DFT results

Si in Fd-3m, #227, nickel interstitial at the 90° Shockley partial, Burgers vector 1/6⟨112⟩, line along ⟨110⟩, glide plane (111), core structure: glide set, with the single-period reconstruction, one defect per 15.4 Å of line
functional: HSE06 on r2SCAN geometries
remark: not checked against measurements
most stable charge state at the dislocation core with the Fermi level at mid-gap: 0.00 e
thermodynamically stable defect charge state in bulk, midgap Fermi level: 0.00 e

Ge in Fd-3m, #227, interstitial Ti at the perfect screw dislocation, Burgers vector 1/2⟨110⟩, line along ⟨110⟩, core structure: glide set, reconstructed with a double period, one defect per 16.1 Å of line
functional: HSE06 on r2SCAN geometries
remark: not checked against measurements; an electronic state is unsure
lowest-formation-energy charge state in the dislocation core, E_F − E_V = 48% of E_g: -1 e
lowest-formation-energy charge state in the bulk crystal, E_F − E_V = 48% of E_g: 1 e
Fermi level above the bulk VBM at which the defect at the core changes between charge states 0 and -1: 0.26 eV
bulk defect level (+2/+1) above E_v: 0.18 eV

SiC in P6_3mc, #186, Ni replacing Si at an edge-type threading dislocation with an a-type Burgers vector, 4H form, slip vector 1/3⟨11-20⟩ on (1-100), line sense along [0001], best core structure found by energy, defect repeat distance along the line 10.1 Å
functional: HSE06 on r2SCAN geometries
remark: not checked against measurements
most stable charge state at the dislocation core with the Fermi level at mid-gap: -1 e
thermodynamically stable defect charge state in bulk, midgap Fermi level: -1 e
Fermi level above the bulk VBM at which the defect at the core changes between charge states 0 and -1: 1.33 eV
bulk defect level (+1/0) above E_v: 0.43 eV
bulk defect level (0/-1) above E_v: 0.82 eV
bulk defect level (-1/-2) above E_v: 2.29 eV

GaAs in F-43m, Au on Ga's site at the Ga core of the 30° Shockley partial, Burgers vector 1/6⟨112⟩, line along ⟨110⟩, glide plane (111), core structure: glide set, with its core atoms paired along the line, one defect per 16.0 Å of line
functional: HSE06 on r2SCAN geometries
remark: not checked against measurements
most stable charge state at the dislocation core with the Fermi level at mid-gap: 0.00 e
thermodynamically stable defect charge state in bulk, midgap Fermi level: -1 e
Fermi level above the bulk VBM at which the defect at the core changes between charge states +1 and 0: 0.48 eV
Fermi level above the bulk VBM at which the defect at the core changes between charge states 0 and -2: 1.22 eV
bulk defect level (+1/0) above E_v: 0.02 eV
bulk defect level (0/-1) above E_v: 0.36 eV